r²SCAN+rVV10 predicts that F-covered InP(110) at a coverage of 20.4 F atoms/nm², starting from the clean surface (1.47 nm² supercell) (remark: a rebuilt layer, which a real surface needn't reach; from a provisional projection) has a bond-averaged F-P ICOHP for added F atoms with P coordination number 1 of -9.35 eV and a mean F-P bond order (ICOBI) for added F bonded to 1 P of 0.71.